First-principles data

cubic diamond (C), (110) facet, H-terminated 5.0 Å slab by HSE06@PBE => calculated bandgap 3.18 eV [experiment: bulk C (diamond, Fd-3m): band gap = 5.3 eV (0 K)]
CNTiV (R3m, no. 160), (11-20) facet, 4.4 Å thick film by LDA => calculated bandgap 0.00 eV
tetragonal S2Si (I-42d, no. 122), (110) facet, 12.0 Å thick film by PBE+D3 => calculated bandgap 2.39 eV
SrH2, (111) film, about 10 Å thick, with Br for the outermost H by PBEsol => calculated bandgap 1.83 eV
TiSnS4 (Imma), (110) surface, 7.5 Å film by HSE03 => calculated bandgap 1.20 eV
AlN, (001) film, about 10 Å thick, with B for the outermost Al by revPBE => calculated bandgap 0.00 eV
GeSe2 (Fdd2, no. 43) by HSE06 => calculated bandgap 2.47 eV [experiment: GeSe2 (amorphous): optical gap = 2.2 eV (optical absorption)]
Fe2H2TiZr (Amm2, no. 38), (010) facet, 6.0 Å thick film by r2SCAN (remark: doubtful) => calculated bandgap 0.00 eV
cubic GaN, (110) facet, 8.0 Å thick film by PBE0@PBE => calculated bandgap 3.46 eV [experiment: bulk GaN (zincblende, F-43m): band gap = 3.3 eV (0 K, direct)]
AsB3PSb (P3m1, no. 156), (11-20) facet, 3.4 Å thick film by LDA => calculated bandgap 1.20 eV
BiSb (R3m, no. 160), (11-20) facet, 11.1 Å thick film by HSEsol (remark: doubtful: the step to a band edge, which was taken from another method's bands, may not hold here) => calculated bandgap 0.22 eV
2H-I2Pb by RPBE => calculated bandgap 2.36 eV [experiment: band gap = 2.4 eV (approximate)]
AgCuNiSn (Pmn21, no. 31), (100) facet, 6.7 Å thick film by LDA => calculated bandgap 0.00 eV
Ge2SbV (R3m, no. 160), (11-20) facet, 5.5 Å thick film by PBEsol => calculated bandgap 0.00 eV
CdGaInO4 (Imma, no. 74) by r2SCAN => calculated bandgap 1.71 eV
N4Si3, slab model of the (0001) surface, roughly 7 Å in thickness, outermost N sites occupied by P by PBE => calculated bandgap 1.47 eV
GeSb4SnTe8 (C2/m, no. 12), 2D sheet, number of layers: 1 by HSE06@PBE => calculated bandgap 0.87 eV
Mg2ZnO3 (P21/m), (100) surface, 5.1 Å film by HSE06@PBE => calculated bandgap 2.63 eV
BV, slab model of the (001) surface, roughly 9 Å in thickness, outermost V sites occupied by Ta by r2SCAN => calculated bandgap 0.00 eV
AsBIn2P2 (I-4m2, no. 119) by PBEsol => calculated bandgap 0.00 eV
Li3NbS2Te2 (Cmm2, no. 35) by HSE06@PBE => calculated bandgap 2.74 eV
zincblende GaP by PBEsol+D3(BJ) => calculated bandgap 1.48 eV [experiment: band gap = 2.3 eV (p-type)]
ZrGeO4 (I41/a) by PBE => calculated bandgap 3.96 eV
orthorhombic F2Pb, (001) facet, 15.7 Å thick film by HSE06@PBE => calculated bandgap 5.65 eV [experiment: bulk F2Pb (CaF2 type, Fm-3m): band gap = 5.0 eV (approximate)]
rock-salt NaCl (Fm-3m), (001) surface, 5.6 Å film by PBEsol => calculated bandgap 5.07 eV [experiment: bulk NaCl (Fm-3m): band gap = 9.0 eV (approximate, optical absorption)]
antifluorite Na2Se by HSE06@PBE => calculated bandgap 2.95 eV
Al2As5Ga2In (I-4m2, no. 119), (100) facet, 8.1 Å thick film by PBEsol => calculated bandgap 0.87 eV
Cu3Ni (R-3m, no. 166), (11-20) facet, 7.4 Å thick film by r2SCAN => calculated bandgap 0.00 eV [experiment: bulk Cu0.75Ni0.25 (alloy, Fm-3m): band gap = 0 eV (metallic, no gap)]
N2TiW2Zr (Amm2, no. 38), (010) facet, 3.5 Å thick film by PBE => calculated bandgap 0.00 eV
GeO8Si3 (C2/m, no. 12) by HSE06@PBE => calculated bandgap 6.06 eV
GeSe6Sn2 (C2/m, no. 12) by r2SCAN+D3(BJ) => calculated bandgap 0.27 eV
zincblende CSi, (110) facet, H-terminated 6.2 Å slab by PBE0@PBE => calculated bandgap 4.10 eV [experiment: bulk CSi (β (cubic, diamond-type), F-43m): band gap = 2.2 eV]